(N₂H₅)₂(C₂N₈) in No. 2; r²SCAN+rVV10 shifted to the HSE06 gap; n (λ = 589 nm, E nearly ⊥ bc): 1.52; principal index of refraction at λ = 589 nm with vibration direction 33° from c: 1.79; refractive index for 589 nm light polarised at an angle of 47° to the b-axis: 1.86
Rb3Tl3CrCl8 in C2/m; r²SCAN+U+rVV10 shifted to the HSE06 gap; principal index of refraction at λ = 589 nm with vibration direction 54° from c: 1.70; n(589 nm) at 19° from the a axis: 1.73; RI at 589 nm (along b): 1.74
LaBiO3 in R3c; r²SCAN shifted to the HSE06 gap + spin-orbit coupling; RI at 589 nm (polarization ⊥ c): 2.37; refractive index n in the crystallographic c direction at λ = 589 nm: 2.31
zinc phosphorus triselenide in No. 12; r²SCAN+rVV10 shifted to the HSE06 gap; refractive index at 589 nm normal to the ab plane: 2.57; RI at 589 nm (along b): 3.21; n_a(589 nm): 3.21